- Li3PbGaTe4 [P-43m]: BLYP lowest ω_opt(Γ) (< 0 if imaginary) 14.05 cm⁻¹